DFT results

At the r²SCAN + Boltzmann transport level, hcp Ru(10-10) with one surface Ru vacancy per cell (termination whose next layer down is at a depth of 0.78 Å, surface supercell area 92 Å²) (remark: this method missed its lab check) shows a diffuseness 1 - p of electron scattering (share of drift momentum lost, 0 if specular) of 0.690, an added resistivity times thickness per surface of a thick film (averaged over current directions) of 4.66 μΩ cm nm, an added resistivity times thickness per surface of a thick film (current along [1-210]) of 6.06 μΩ cm nm, an added resistivity times thickness per surface of a thick film (current along [0001]) of 3.26 μΩ cm nm, a diffuse-scattering cross-section per defect of 21.7 Å² and a rise in resistivity times thickness over the clean surface's, scaled to one defect per nm² of 1.47 μΩ cm nm.
At the PBEsol + Boltzmann transport level, C54 TiSi2(001) under a thin melt-quenched TiN layer (layer of 45 atoms per nm², mean of 2 samples, 157 Å² surface cell, with a the shortest axis and c the longest) (remark: the same calculation in r2SCAN missed its lab check on pure metals; a learned potential made the layer; the bare face reconstructs in this cell; so thin a layer can crystallize, which makes the result depend on the cell) shows a diffuseness 1 - p of electron scattering (share of drift momentum lost, 0 if specular) of 0.742, an added resistivity times thickness per surface of a thick film (averaged over current directions) of 12.24 μΩ cm nm, an added resistivity times thickness per surface of a thick film (current along [100]) of 13.45 μΩ cm nm and an added resistivity times thickness per surface of a thick film (current along [010]) of 11.02 μΩ cm nm.
At the r²SCAN + Boltzmann transport level, Ta/Rh(111) interface with fcc Rh and a thin melt-quenched Ta layer (layer areal density 26 atoms/nm², average of 2 samples, 100 Å² in-plane cell) (remark: this method missed its lab check; a learned potential made the layer; so thin a layer can crystallize, which makes the result depend on the cell; the samples are probably one ordered structure) shows a diffuseness 1 - p of electron scattering (share of drift momentum lost, 0 if specular) of 0.789 and an added resistivity times thickness per surface of a thick film of 4.09 μΩ cm nm.
According to PBEsol + Boltzmann transport, face-centred cubic rhodium with a clean, flat (511) surface (primitive 2D unit cell of the surface) (remark: the same calculation in r2SCAN missed its lab check) has a diffuseness 1 - p of electron scattering (share of drift momentum lost, 0 if specular) of 0.755, an added resistivity times thickness per surface of a thick film (averaged over current directions) of 4.95 μΩ cm nm, an added resistivity times thickness per surface of a thick film (current along [01-1]) of 3.93 μΩ cm nm, an added resistivity times thickness per surface of a thick film (current along [2-5-5]) of 5.98 μΩ cm nm, a diffuseness 1 - p of electron scattering (share of drift momentum lost, 0 if specular) (before relaxation) of 0.727 and an added resistivity times thickness per surface of a thick film (if it were fully diffuse) of 6.56 μΩ cm nm.
At the LAK + Boltzmann transport level, bcc Mo(100) with one adsorbed Ta atom per cell (159 Å² surface cell) (remark: the same calculation in r2SCAN missed its lab check; the bare face reconstructs in this cell) shows a diffuseness 1 - p of electron scattering (share of drift momentum lost, 0 if specular) of 0.717, an added resistivity times thickness per surface of a thick film of 9.64 μΩ cm nm, a diffuse-scattering cross-section per defect of 13.3 Å² and a rise in resistivity times thickness over the clean surface's, scaled to one defect per nm² of 1.79 μΩ cm nm.
According to PBEsol + Boltzmann transport, L10 TiAl(111) under a thin melt-quenched Al2O3 layer (layer areal density 49 atoms/nm², average of 2 samples, 111 Å² in-plane cell) (remark: the same calculation in r2SCAN missed its lab check on pure metals; a learned potential made the layer) has a diffuseness 1 - p of electron scattering (share of drift momentum lost, 0 if specular) of 0.905, an added resistivity times thickness per surface of a thick film (averaged over current directions) of 16.07 μΩ cm nm, an added resistivity times thickness per surface of a thick film (current along [1-10]) of 11.74 μΩ cm nm and an added resistivity times thickness per surface of a thick film (current along [11-2]) of 20.40 μΩ cm nm.
According to PBEsol + Boltzmann transport, fcc Ag(111) with one adsorbed Ag atom per cell (117 Å² surface supercell) (remark: the same calculation in r2SCAN missed its lab check) has a diffuseness 1 - p of electron scattering (share of drift momentum lost, 0 if specular) of 0.296, an added resistivity times thickness per surface of a thick film of 4.54 μΩ cm nm, a diffuse-scattering cross-section per defect of 20.1 Å² and a rise in resistivity times thickness over the clean surface's, scaled to one defect per nm² of 3.07 μΩ cm nm.
According to LAK + Boltzmann transport, fcc Cu(111) with surface roughness modeled by 0.75 monolayer of extra Cu atoms at randomly chosen lattice positions (mean value from 2 model surfaces, 89 Å² per periodic surface cell) (remark: the same calculation in r2SCAN missed its lab check) has a diffuseness 1 - p of electron scattering (share of drift momentum lost, 0 if specular) of 0.507 and an added resistivity times thickness per surface of a thick film of 5.95 μΩ cm nm.